{"formula": "a-InGaZnO4 (cooling rate 3 K/ps)", "case": "In atom (bonded to 6 O; 3.00 Å from the defect) at an O vacancy holding two H (charge +2; as one H on metal and a hydroxyl; the missing O was bonded to 2 In, 1 Ga and 1 Zn; nearest metals Ga at 1.9 Å, Zn at 2.1 Å, In at 2.3 Å, In at 2.5 Å and Zn at 3.3 Å)", "xc": "r2SCAN", "remark": "such values missed their lab check, which had only other elements; a learned potential made the glass", "quadrupole coupling C_Q of ¹¹⁵In [MHz]": 243, "field-gradient asymmetry η": 0.78}